Calculations on Fe2Co2Ni(1 0 0) surface [I4mm] (film thickness 7.4 Å) with HSEsol (remark: doubtful: the run may have ended in a false, metastable or unconverged electronic or spin state) yield a work function of 4.41 eV.
With r²SCAN, we obtain for a neutral vacant arsenic site (3-fold site) in Ba2SrIn2As4 [P-1] (36-atom supercell) a calculated gap between filled and empty levels of 0.000 eV.
Calculations on ScRuIn [P-62m] with PBEsol yield a lowest optical phonon at the zone centre (negative if imaginary) of 62.98 cm⁻¹.
Calculations on the (110) surface of LiAlTe2 [I-42d] (15.7 Å film) with HISS yield a calculated smallest direct gap of 3.254 eV.